DFT results

Crystal & Symmetry & Case & Method & Remark & Result \\
\hline
gas-phase reaction Sn(hmds)2 + NH3 → Sn(NH2)(hmds) + SiMe3(NHSiMe3) & - & hmds: bis(trimethylsilyl)amido & transition-state theory on ωB97M(2)//PBE0-D3(BJ) & not checked against measurements; the barrier from the reactants' complex may be much higher & decadic logarithm of the rate per molecule (s⁻¹) at T = 200 °C with 100 Pa of the co-reactant 0.2; decadic logarithm of the rate per molecule (s⁻¹) at T = 300 °C with 100 Pa of the co-reactant 0.5; decadic logarithm of the rate per molecule (s⁻¹) at T = 400 °C with 100 Pa of the co-reactant 0.7 \\
cleavage of adsorbed NO into coadsorbed N and O on an Mo(110) surface with a preexisting O coverage of 10.7 nm⁻² & - & periodic surface cell of 1.12 square nanometres & rev-vdW-DF2 & this method missed its lab check on clean surfaces' barriers; the layer rearranges into a higher form than its reference, and a lower one may exist; the layer has a lower arrangement that the search missed; the barrier may be too high, as the path starts above the reactants' lowest state; no saddle was found on the path & E$_{max}$(proposed path) − E(adsorbed reactant) 0.36 eV; height of the proposed path's energy maximum above the individually adsorbed products 3.54 eV \\
wurtzite-type AlN with gallium substituted on 8.33% and lutetium on 8.33% of the cation sites & - & stress-free, Al$_{40}$Ga$_4$Lu$_4$N$_{48}$ SQS supercell, one configuration & LDA & the same calculation in r2SCAN+rVV10 missed its lab check & optical dielectric constant normal to the c-axis 4.83; ε$_∞$,∥ 5.01 \\
Σ3 CSL asymmetric tilt boundary in bcc Nb (GB planes (22$\bar{1}$) and (001), rotation axis [1$\bar{1}$0]) & - & - & LAK + Landauer transport & the same calculation in r2SCAN missed its lab check & RA product 0.530 fΩ m²; R̄ (incident from (22$\bar{1}$) grain) 49.1 %; R̄ (incident from (001) grain) 50.6 %; area-normalised Landauer conductance, G/A 0.9402 ×10¹⁵ S/m² \\
α-cristobalite SiO2(101) with 4.9 single silanols per nm² & - & band of the antisymmetric C-H stretch of CH3 bonded to C (2 modes per cell) at the reacting site after the step O-H* + Si(nPr)(OMe)3 → O-Si(nPr)(OMe)2* + MeOH, 1.6 nm² cell & rev-vdW-DF2 & such values missed their lab check in r2SCAN+rVV10; the product may have lower forms & intensity-weighted band centre (harmonic) 3004 cm^-1 \\
pristine (010) facet of Pnma NiSi (smallest lattice constant b) & - & Mo atom (in C5MoO5; bonded to 5 C, and to Si and 2 Ni of the surface) of reacted Mo(CO)6 (split into C5MoO5 (on Ni and Si) and CO (on Ni)), at a coverage of 0.89/nm² & r²SCAN ΔSCF on r²SCAN+rVV10 geometries & its lab check passed, but had no case like this; the thin slab distorts; the surface is metastable, as it has a lower form; its calibration, in a metal, may not carry over; other products may be lower; less sure for a transition metal in a compound & binding energy of the Mo 3d5/2 photoemission line (zero at the Fermi level, calibrated using one measured line) 228.12 eV \\
cleavage of bromine from surface-bound SiBrCl, with SiCl and Br both staying adsorbed, on Mo$_3$Si(110) terminated by silicon & - & - & harmonic transition-state theory on optB88-vdW//rev-vdW-DF2 & the same calculation in rev-vdW-DF2 missed its lab check on barriers & log10 k$_f$(200 °C) in s⁻¹ 10.1; log10 k$_f$(300 °C) in s⁻¹ 10.6; log10 k$_f$(400 °C) in s⁻¹ 10.9; base-10 logarithm of the per-site reverse rate constant in s⁻¹ at 300 °C and unit coverages 10.0 \\
HfZrO4 & P21 & interstitial F, an ordered alloy & r²SCAN with HSE06 band edges & a lower state may be missing; the guest may have taken a host atom's site; a charge may not be stable; the carriers may be the host's own; the host's gap may be too narrow; the carriers probably lie mostly on the host's atoms & ε(3+/2+) − E$_v$ 0.09 eV; E$_c$ − ε(3+/2+) 5.62 eV \\